Calculated properties

MoVP2Cl2 in P-6m2 by LDA+U => N(E) within ~0.2 eV of E<sub>F</sub> 0.977 states/eV per atom